Calculated properties

Within r2SCAN, the anti-phase boundary on the (112) plane in boron arsenide (F-43m, no. 216) (cell with two inequivalent boundaries, repeated every 30 Å) (remark: not checked against measurements) is found to have a valence band maximum relative to that of the perfect crystal of 0.136 eV and a ΔE_c relative to the perfect crystal (positive = higher in energy) of -0.444 eV.